Computed values

Compound  Space group  System  Method  ¹³C isotropic hyperfine parameter a_iso [MHz]  ¹³C anisotropic hyperfine parameter b (A∥ = a + 2b) [MHz]  Site spin magnetisation (Voronoi-cell integration) [electrons]
carbon  Fd-3m, cubic  Os on a lattice site, charge +1, spin 1/2, about D2d symmetry, nucleus: C with 4 C at 1.51 to 1.56 Å, 2.59 Å from the atom with the most spin, mean of 8 alike  DD-PBE0 on HSE06 geometries  8.55  1.56  0.008